Calculated properties

We ran r²SCAN on a free-standing 4.8 nm thick (110) film of CuAl2 in I4/mcm (45 atomic layers, both faces Al-terminated and cut 1.35 Å above the next Al layer, 300 K, current along [001], by projection on atomic spheres) and found that its fraction of the ballistic conductance carried by layer 25 from the top (Al) is 2.0 %, its fraction of the ballistic conductance carried by layer 26 from the top (Al) is 1.0 %, its fraction of the ballistic conductance carried by layer 27 from the top (Cu) is 5.0 %, its fraction of the ballistic conductance carried by layer 28 from the top (Al) is 1.0 %, its fraction of the ballistic conductance carried by layer 29 from the top (Al) is 2.1 % and its fraction of the ballistic conductance carried by layer 30 from the top (Al) is 1.0 %.

When a freestanding 1.7 nm thick membrane with (10-10) surface orientation, made of Co in P6_3/mmc, hexagonal (16 atomic layers, both faces Co-terminated and cut 0.71 Å above the next layer, 300 K, current along [1-210], by projection on atomic spheres) is calculated with GGA-PBEsol, the relative contribution of atomic layer 7 from the top to the ballistic conductance is 5.9 % and the relative contribution of atomic layer 8 from the top to the ballistic conductance is 6.2 %.

We ran r²SCAN on a freestanding [100]-oriented nanowire, 0.96 nm in diameter, of Mo3Si in Pm-3n, cubic (24 atoms per repeat, as Mo18Si6, 300 K, current along the wire, by projection on atomic spheres) (remark: magnetic here, unlike the bulk, perhaps spuriously) and found that its ballistic conductance fraction at undercoordinated sites is 87.0 %.